First-principles data

compound	system	method	remark	binding energy (positive if bound) relative to interstitial H 4.9 Å into the amorphous In$_{2}$O$_{3}$, Fermi level at the VBM of amorphous In$_{2}$O$_{3}$ [eV]	binding energy versus interstitial H 4.9 Å into amorphous In$_{2}$O$_{3}$, positive if bound, E$_{F}$ at the center of the a-In$_{2}$O$_{3}$ band gap [eV]
iron substituting for indium together with added hydrogen near the amorphous HfO$_{2}$/amorphous In$_{2}$O$_{3}$ interface	3.0 Å into the amorphous In2O3 from interface 1	DFT-r2SCAN	one site in one model; includes a wider rearrangement of the stack; not checked against measurements	-0.17	-0.17